Computed values

| compound | symmetry | system | theory | remark | result |
|---|---|---|---|---|---|
| L10 PtZn | - | Pd replacing Pt, 12.5% Pd-doped | DFT (PBEsol) | - | electronic density of states near the Fermi level (within about 0.4 eV) 0.206 states/eV per atom |
| monoclinic In6PAs3Sb2 | Cm, no. 8 | Sn replacing In (site 2 of 6), site fraction 1/12 | DFT (PBE) | - | electronic density of states near the Fermi level (within about 0.4 eV) 0.395 states/eV per atom |
| trigonal RhPt2 | P-3m1, no. 164 | neutral Pt vacancy defect, +1.5% biaxial strain in the (0001) plane (cubic {111}), 27-atom supercell | DFT (PBE) | - | electronic density of states near the Fermi level (within about 0.4 eV) 1.605 states/eV per atom |
| hexagonal CoNiP | P-62m | - | LDA (VWN) | doubtful | electronic density of states near the Fermi level (within about 0.4 eV) 0.585 states/eV per atom |
| WMoAl10 | P312 | Zn substituting for Al (site 4 of 5), 1 in 30 | optB88-vdW | - | electronic density of states near the Fermi level (within about 0.4 eV) 0.195 states/eV per atom |
| tetragonal Ba2MnFeO6 | P4/mmm, no. 123 | F replacing O (next to 2 Mn), 16.7% F-doped | DFT (PBEsol) | - | electronic density of states near the Fermi level (within about 0.4 eV) 0.267 states/eV per atom; spin polarisation near the Fermi level 5.76 %; cell spin magnetic moment 7.48 μB |
| tetragonal Sn3Si | P-4m2, no. 115 | - | DFT (PBEsol) | - | electronic density of states near the Fermi level (within about 0.4 eV) 0.081 states/eV per atom |
| Nb4AsP3 | Pmm2 | Zr substituting for Nb (site 3 of 4), under -2% of biaxial strain in the (001) plane ({001} on the underlying tetragonal axes), 25% Zr | DFT (PBEsol) | - | electronic density of states near the Fermi level (within about 0.4 eV) 0.520 states/eV per atom |
| TaWS3Te | P3m1 | neutral W vacancy, 24-atom cell | DFT-LDA | doubtful | electronic density of states near the Fermi level (within about 0.4 eV) 0.556 states/eV per atom |
| MoN | P63/mmc | - | r2SCAN meta-GGA | - | electronic density of states near the Fermi level (within about 0.4 eV) 0.397 states/eV per atom |
| Zr3Cu4Pb2 | P-62m | - | SCAN | - | electronic density of states near the Fermi level (within about 0.4 eV) 0.367 states/eV per atom |
| tetragonal Ir2Pd | I4/mmm, no. 139 | - | rev-vdW-DF2 | - | electronic density of states near the Fermi level (within about 0.4 eV) 1.224 states/eV per atom |
| monoclinic Ag5Al | P2/m, no. 10 | - | DFT-LDA | - | electronic density of states near the Fermi level (within about 0.4 eV) 0.295 states/eV per atom |
| hexagonal LiRh | P-6m2, no. 187 | neutral interstitial Li, 36-site supercell | DFT-LDA | - | electronic density of states near the Fermi level (within about 0.4 eV) 0.641 states/eV per atom |
| Ni3AgCu2Sn2 | Cmmm | - | r2SCAN meta-GGA | - | electronic density of states near the Fermi level (within about 0.4 eV) 0.483 states/eV per atom |
| orthorhombic W2MoCrC4 | Pmm2, no. 25 | Re replacing W (site 1 of 2), 25% Re-doped | DFT (PBEsol) | - | electronic density of states near the Fermi level (within about 0.4 eV) 0.208 states/eV per atom |